Computed values

| Compound | Space group | Method | Result |
|---|---|---|---|
| Ni3ZnC | Pm-3m | r2SCAN meta-GGA | formation energy 0.0 eV/atom |
| c-Zr3N4 | I-43d | TASK | computed excess of the least direct gap over the band gap in TASK 0.00 eV |